Q: What does r²SCAN+rVV10 shifted to the HSE06 gap give for Cl$_4$EuFr$_2$ (I4/mmm, no. 139)?
A: The ordinary refractive index at 589 nm is 1.67 and the refractive index n$_c$ at 589 nm is 1.65.

Q: What does r²SCAN+rVV10 shifted to the HSE06 gap give for C7H6BrCl (Pna21)?
A: The long-wavelength index of refraction is 1.80, the optical permittivity ε$_{opt}$ is 3.24, the index of refraction at 589 nm is 1.85, the zero-frequency electronic birefringence Δn(0) is 0.227, the birefringence at 589 nm is 0.259 and the Abbe number V$_d$ is 23.

Q: What does r²SCAN give for ordered Hf$_{0.5}$Zr$_{0.5}$FeIrAl (P$\bar{4}$m2, no. 115)?
A: The magnetic moment per atom is 0.00 μ_B/atom.

Q: What does r²SCAN give for ThFe5 (P6/mmm)?
A: The plasma energy ħω_p is 4.08 eV, the Fermi velocity v$_F$ (rms) is 3.74 ×10⁵ m/s, the ρ$_0$ × λ is 12.5 ×10⁻¹⁶ Ω m², the minimum plasma frequency is 4.03 eV, the plasma frequency along the direction where it is highest is 4.10 eV and the ρλ product along the best axis is 11.8 ×10⁻¹⁶ Ω m².